{"compound": "YBrClI", "space_group": "No. 2", "system": "ε_[010] = -0.5%, uniaxial", "method": "LDA", "remark": "doubtful", "mean electron mass [electron masses]": 1.28}
{"compound": "MgCu2Sr2O2Se2", "space_group": "No. 139", "system": "pressure: 8 GPa", "method": "HSE", "mean electron mass [electron masses]": 0.24}
{"compound": "BeSnZnSe3", "space_group": "P3m1", "method": "r²SCAN", "remark": "doubtful: it relaxed to a cell whose proportions differ from the given one's by over 8%", "mean electron mass [electron masses]": 0.50}
{"compound": "LaOH", "space_group": "F-43m", "method": "r²SCAN", "mean electron mass [electron masses]": 0.97}
{"compound": "AlGaS2Se", "space_group": "Cmc21", "method": "vdW-DF-cx", "remark": "doubtful", "mean electron mass [electron masses]": 0.42}
{"compound": "ordered Cd0.75Zn0.25Se", "space_group": "No. 160", "method": "r²SCAN", "mean electron mass [electron masses]": 0.10}
{"compound": "C10H24Cu2N4O8", "space_group": "No. 2", "method": "r²SCAN+D3(BJ)", "remark": "not the ground state; doubtful: two programs disagree under rVV10", "mean electron mass [electron masses]": 5.31}
{"compound": "trippkeite copper(II) metaarsenite", "system": "biaxial ε_∥ = +0.75%, (110) plane", "method": "rev-vdW-DF2", "remark": "doubtful", "mean electron mass [electron masses]": 2.32}
{"compound": "HgPbCs2Cl6", "space_group": "No. 225", "method": "MS2", "mean electron mass [electron masses]": 0.29}
{"compound": "Sn5MgO6", "space_group": "No. 99", "system": "pressure: 1.5 GPa", "method": "LDA", "mean electron mass [electron masses]": 0.33}
{"compound": "C3H5AuClN", "space_group": "No. 11", "system": "pressure: 8 GPa", "method": "rVV10", "remark": "doubtful: the cell isn't fully relaxed", "mean electron mass [electron masses]": 1.61}
{"compound": "C3H3N7S3", "space_group": "No. 2", "system": "pressure: 1.5 GPa", "method": "PBEsol+D3", "remark": "doubtful", "mean electron mass [electron masses]": 1.16}